Computed values

Q: What does ωB97X-D3(BJ) give for gaseous Se(OMe) (name: methoxoselenium)?
A: The Se-O distance is 1.760 Å.